DFT results

Q: What does PBEsol give for In2GaAlS6 (P-6m2)?
A: The elastic modulus C13 is 48.31 GPa, the elastic modulus C33 is 152.4 GPa, the elastic modulus C44 is 40.07 GPa, the ν_VRH is 0.338, the longitudinal sound velocity v_l (polycrystalline) is 5.428 km s⁻¹ and the isotropic aggregate V_S is 2.686 km s⁻¹.

Task: estimate the PBE result for tetragonal CaPbTi2O6 (P4/mmm, tetragonal).
Answer: V/N 12.1 Å³/atom